r²SCAN+rVV10 run on H-Si(111) surface with each top Si atom singly terminated, etch step (*Si)3Si(OH) + H2O(g) + H2O(g) → (*Si)2Si(OH)2 + *SiH + H2O(g) (H2O breaking the Si-Si back bond, with a second H2O as the proton's relay), simulation box with 1.15 nm² in-plane area finished: ΔZPE‡ (relative to the adsorbed state) = -0.12 eV, ZPE correction to the transition-state energy relative to the separated reactants = 0.06 eV, zero-point energy correction to the co-adsorption energy of the two reactant molecules = 0.19 eV, ZPE contribution to the overall reaction energy (reactants and products both separated) = 0.01 eV
B2GP-PLYP-D3(BJ)//ωB97X-D3(BJ) run on gaseous SnMe(vinyl), name: methyl(vinyl)tin (remark: not checked against measurements) finished: vertical ionization energy = 8.05 eV, AIE = 7.69 eV, vertical EA = 0.70 eV, adiabatic electron affinity Eea = 0.84 eV, E(neutral) − E(anion) at the anion's equilibrium geometry = 0.87 eV
r²SCAN+rVV10 run on anatase-phase TiO2 in which 1 Ca and 2 Ta replace Ti atoms in a cell of 8 formula units, lowest-energy configuration found, zero stress, space group P1 (remark: not checked against measurements) finished: min. lattice const. = 3.781 angstrom, intermediate lattice parameter = 3.857 angstrom, largest unit cell length = 10.257 angstrom, volume per f.u. = 37.39 Å3, maximum atomic offset with respect to the ideal structure = 0.69 angstrom
harmonic transition-state theory on optB88-vdW//rev-vdW-DF2 run on dissociation of adsorbed CH3CH2CH3 into adsorbed CH3CH2CH2 and H on Ir(211) (remark: the same calculation in rev-vdW-DF2 missed its lab check on barriers) finished: log10 of the forward rate constant in s⁻¹ at 200 °C = 9.1, log10 of the forward rate constant in s⁻¹ at 300 °C = 9.7, log10 of the forward rate constant in s⁻¹ at 400 °C = 10.1, log10 of the reverse rate coefficient in s⁻¹ per surface site at 300 °C, for unit coverages of the reacting species = 4.0, log₁₀ of the surface reaction probability per collision from the gas phase at 300 °C = -0.8
r²SCAN+rVV10//rev-vdW-DF2 run on reaction AlH(iPr-amd)* → AlH* + iPr-amd* on Al/Co-terminated CoAl(110), iPr-amd: N,N'-diisopropylacetamidinate (remark: this method puts whole depositions too far uphill; the slab's lower magnetic state isn't used) finished: reaction energy relative to isolated adsorbed species, without coadsorbate interactions = 1.15 eV
DD-r²SCAN run on monoclinic HfO2 (space group P21/c), Cu on Hf's site, net spin 2 μB at charge +1 and 1 μB at charge 0 (remark: the same atoms are lower as another defect; the spin is unsure; the host also self-traps holes; such values missed their lab check) finished: vertical photoionisation energy for hole release from charge state +1 = 1.95 eV
harmonic transition-state theory on r²SCAN+rVV10//rev-vdW-DF2 run on the reaction CH3CH* → CH2CH* + H* on Mo(110) (remark: the same calculation in rev-vdW-DF2 missed its lab check on barriers) finished: log10 of the forward rate constant in s⁻¹ at 200 °C = 11.7, log10 of the forward rate constant in s⁻¹ at 300 °C = 11.9, log10 of the forward rate constant in s⁻¹ at 400 °C = 12.1, log10 of the reverse rate coefficient in s⁻¹ per surface site at 300 °C, for unit coverages of the reacting species = 4.4
HSE06 on r²SCAN geometries run on amorphous indium gallium oxide with an atomic In:Ga ratio of 1:2, Ga atom (bonded to 5 O; to 6 O without the defect; 2.40 Å from the defect) at an O vacancy holding one H (charge -1; as H on metal; the missing O was bonded to 1 In and 3 Ga; nearest metals In at 2.0 Å, Ga at 2.1 Å, Ga at 2.2 Å, Ga at 2.4 Å and Ga at 3.2 Å) (remark: such values missed their lab check; a learned potential made the glass; metals trap two of the electrons, and in HSE06 such forms are almost never as stable as charge +1) finished: C_Q(⁷¹Ga) = -27.0 MHz
rev-vdW-DF2 on r²SCAN+rVV10 geometries run on hydrogenated amorphous silicon carbon nitride (SiCN:H) with 39 at.% H (model composition Si36N22C28H54), one Xe atom (remark: not checked against measurements; the glass is a bond-switching model) finished: binding energy at the deepest site in the host (free gas as zero, negative if bound, median across 5 cells) = -0.18 eV
rev-vdW-DF2//r²SCAN+rVV10 run on disordered RuO2 layer on Ru(0001), with 3.8 OH per nm² (a model of ruthenium's native oxide), reaction HfCl4 → HfCl3* + Cl* at a full inhibitor layer of acetic acid (bound by AcOH + OH* → C2H3O2* + H2O; 3.8 per nm²), less one molecule per cell,, 1.57 nm² of surface per supercell (remark: not checked against measurements; its electronic state is in doubt; one patch of a glass that a learned potential made; the reference layer relaxed to a lower form) finished: ETS relative to the separated reactants = -1.04 eV, activation energy Ea referenced to the adsorbed state = 0.40 eV, ΔETS = ETS(with inhibitor) − ETS(without inhibitor), best site on each surface = 0.60 eV, reaction energy to the adsorbed products, relative to the separated reactants = -1.03 eV
one-shot HSE06 on r²SCAN+rVV10 orbitals and geometries run on polar o-phase (Pca21) ZrO2 (101) film with 8 layers of metal ions and vacuum on both sides, polar direction c, 37 Å² surface cell with 1 H⁺ attached to the negative face and 1 OH⁻ to the positive face (remark: not checked against measurements; sensitive to the arrangement of H; the k-mesh can miss a band edge) finished: ionization potential of the positively poled surface = 6.94 eV, VBM depth below the vacuum level of the negative polar face = 6.88 eV, E_vac − E_CBM at the positive polar face = 1.64 eV, Eea (negatively polarised face) = 1.59 eV, computed bandgap (counting any surface states) = 5.30 eV
r²SCAN+rVV10//PBE0-D3(BJ) run on gas-phase reaction Al(CH2CHCH2)(CH3)2 → Al(CH3) + CH3CH2CHCH2 (remark: not checked against measurements) finished: molar reaction enthalpy at 298 K = 194.0 kJ/mol